DFT results

We ran SG4 on Zn5Be2S5Se2 (R3m, rhombohedral) (remark: doubtful: it includes the strain energy of another functional's geometry) and found that its heat of formation is -0.72 eV atom⁻¹.